Calculated properties

Q: What does HSE06 give for FePt₂Ni intermetallic (space group No. 123) (-1.5% uniaxial strain along [001])?
A: The density of states within about 0.2 eV of the Fermi level is 0.252 states/eV per atom, the spin polarisation near the Fermi level is -40.85 %, the largest spin moment on one atom is 3.751 μB, the energy relative to the unstrained cell is 2.059 meV/atom and the uniaxial stress, positive in tension is -3.130 GPa.